1. Mo2FeTe4 (P1, No. 1): r2SCAN+rVV10 elastic tensor component C44 7.9 GPa, elastic tensor component C55 10.2 GPa, elastic tensor component C66 12.5 GPa, elastic tensor component C14 2.5 GPa, elastic tensor component C15 -2.6 GPa, elastic tensor component C16 3.0 GPa
2. Al2Sr2Si (C2/m, No. 12): r2SCAN elastic tensor component C46 -4.0 GPa
3. In4Ni2La3 (C2/m, No. 12): r2SCAN elastic tensor component C11 112 GPa, elastic tensor component C12 55.1 GPa, elastic tensor component C13 34.8 GPa, elastic tensor component C22 102 GPa, elastic tensor component C23 51.0 GPa, elastic tensor component C33 96.6 GPa
4. GaRu5Mg2B2 (Pmc21, No. 26): r2SCAN elastic tensor component C11 360 GPa, elastic tensor component C12 144 GPa, elastic tensor component C13 149 GPa, elastic tensor component C22 272 GPa, elastic tensor component C23 158 GPa, elastic tensor component C33 268 GPa
5. La6AsP2S3 (C2/m, No. 12): r2SCAN+rVV10 elastic tensor component C11 179 GPa, elastic tensor component C12 29.0 GPa, elastic tensor component C13 32.7 GPa, elastic tensor component C22 142 GPa, elastic tensor component C23 75.0 GPa, elastic tensor component C33 134 GPa
6. Cu4Ni3Mn (C2/m, No. 12): r2SCAN elastic tensor component C44 68.8 GPa, elastic tensor component C55 59.4 GPa, elastic tensor component C66 62.9 GPa, elastic tensor component C15 25.6 GPa, elastic tensor component C25 -13.0 GPa, elastic tensor component C35 -12.4 GPa
7. LaKSiS4 (P21, No. 4): r2SCAN+rVV10 elastic tensor component C44 11.3 GPa, elastic tensor component C55 15.7 GPa, elastic tensor component C66 12.3 GPa, elastic tensor component C15 -11.1 GPa, elastic tensor component C25 1.3 GPa, elastic tensor component C35 -0.1 GPa
8. ReBa2O5 (Pnma, No. 62): r2SCAN elastic tensor component C11 144 GPa, elastic tensor component C12 48.5 GPa, elastic tensor component C13 51.8 GPa, elastic tensor component C22 171 GPa, elastic tensor component C23 56.0 GPa, elastic tensor component C33 152 GPa